- Ta3Pd (space group Cmmm): PET-OMat-S (machine-learned potential) formation energy per atom -0.18 eV/atom
- Hf2Ru (space group P4/mmm): r2SCAN meta-GGA ρλ along the c-axis 21.82 10⁻¹⁶ Ω m²
- LaNiO3 (space group Imma), +1.5% shear strain between [010] and [001]: r2SCAN meta-GGA mean distance to the closest neighbouring atom 2.025 Å, shortest Ni–X distance (X in the first shell) 1.913 Å, maximum first-shell bond length around nickel 1.927 Å
- W₂Ti (space group Cmcm, No. 63): DFT (PBEsol) (remark: without LO-TO splitting) highest Γ-point phonon frequency 288 1/cm